| Crystal | Symmetry | Functional | Mean electron mass [electron masses] |
|---|---|---|---|
| Ge$_3$Si$_2$O(PO$_4$)$_6$ | P$\bar{3}$1c, #163 | r²SCAN | 0.68 |
| LiGdNiGe | F$\bar{4}$3m, #216 | r²SCAN | 0.67 |
| HgHfSe$_2$ | R$\bar{3}$m, #166 | r2SCAN+rVV10 | 0.34 |
| Li2BeCl4 | I-42m | r²SCAN | 0.51 |
| ZrP2Se7 | Fddd | r2SCAN+rVV10 | 1.40 |
| CaHfTeO6 | P-31c | r²SCAN | 0.72 |
| MnInZrF$_7$ | Cmcm, #63 | r2SCAN+U | 1.20 |
| SrMn$_6$O$_{11}$ | Cmc2$_1$, #36 | r2SCAN+U | 3.80 |
| Tl2U2S5 | Cmce | r2SCAN+rVV10 | 25.00 |
| K2NaVS4 | Pmn21 | r2SCAN+rVV10 | 2.00 |
| CsCuGaF6 | Imma | r²SCAN | 12.00 |
| RbSrGeCl$_5$ | C2/c, #15 | r2SCAN+rVV10 | 2.00 |
| Sr$_2$CaTe$_3$ | Immm, #71 | r2SCAN+rVV10 | 0.36 |
| C$_{10}$H$_{10}$O$_4$ | P2$_1$/c, #14 | r2SCAN+rVV10 | 3.00 |
| FeTlO3 | Pnma | r2SCAN+U | 0.28 |
| KPbTbBr$_6$ | P$\bar{3}$1c, #163 | r2SCAN+rVV10 | 4.40 |
| C$_4$H$_7$LiO$_6$ | P2$_1$/c, #14 | r2SCAN+rVV10 | 7.70 |
| γ-Na2B4O7 | P-1 | r²SCAN | 0.63 |
| MgPuN$_2$ | C2/m, #12 | r²SCAN | 12.00 |
| FeAsP | Pmn21 | r²SCAN | 1.30 |
| C10H8FeN4O2 | P-1 | r2SCAN+rVV10 | 8.90 |
| Ba2TiO3F | P4/nmm | r2SCAN+U | 1.00 |
| Sr$_2$V$_2$O$_7$ | C2/m, #12 | r²SCAN | 4.20 |
| Ra2CmSbO6 | Fm-3m | r²SCAN | 0.34 |
| pyrochlore Tm$_2$Sn$_2$O$_7$ | - | r²SCAN | 0.36 |
| pyrochlore Sn$_2$Ta$_2$O$_7$ | - | r²SCAN | 1.40 |
| KNaSO$_4$ | P$\bar{3}$m1, #164 | r²SCAN | 0.54 |
| SrHgPaCl$_6$ | P$\bar{3}$1c, #163 | r2SCAN+rVV10 | 30.00 |
| Ac$_2$CdCl$_8$ | C2/m, #12 | r2SCAN+rVV10 | 0.99 |
| AgCuF$_6$ | R$\bar{3}$, #148 | r²SCAN | 2.60 |
| RbNa(O$_2$)$_2$ | P$\bar{1}$, #2 | r²SCAN | 5.10 |
| MnTi(BO3)2 | R-3 | r2SCAN+U | 14.00 |